YbAu2Si2 (I4/mmm): theory against experiment

Lattice constant c: measured: 10.05 Å (ThCr2Si2 type, X-ray powder diffraction) | calculated: r²SCAN 10.06 Å
Lattice constant a: measured: 4.287 Å (ThCr2Si2 type, X-ray powder diffraction) | calculated: r²SCAN 4.286 Å